Simulation summary

## Cu1 Ge1 S7 Y3 (P6_3, No. 173), (10-10) facet, terminated by half a plane of Cu, with 2 S beneath
DFT (r2SCAN) results
displacement of surface copper atoms away from the middle of the slab: -0.71 angstrom

## Sc3Hf2Si4 (P41212), (100) surface, ending in Si over half a plane of Sc2Hf2 and ScHfSi
DFT (r2SCAN) results
displacement of surface silicon atoms away from the middle of the slab: -0.07 angstrom

## As1 F7 Sr1 (P-1, No. 2), (0 1 0) facet, F-terminated, with F beneath
DFT (r2SCAN) results
displacement of surface fluorine atoms away from the middle of the slab: 0.03 angstrom

## In1 Na1 O8 W2 (P2/c, No. 13), (1 1 0) facet, terminated by half a plane of O, with half a plane of O, WO, In, half a plane of O and 2 O beneath
DFT (r2SCAN) results
displacement of surface oxygen atoms away from the middle of the slab: 0.04 angstrom